Computed values

With r2SCAN+rVV10, we obtain for a surface Ga atom (bonded to 3 O, and to I of the adsorbate; 0.2 Å above the adsorbate-free surface's top heavy atom) beside reacted SiH2I2 (split into SiH2 (on O) and 2 × I (on Ga)) on bare (010) β-Ga2O3 (at a coverage of 0.73/nm²) (remark: the surface is metastable, as it has a lower form; other products may be lower) a shortest bond length Ga-O of 1.77 Å, a longest bond length Ga-O of 1.98 Å and a bond length Ga-I (to the adsorbate) of 2.54 Å.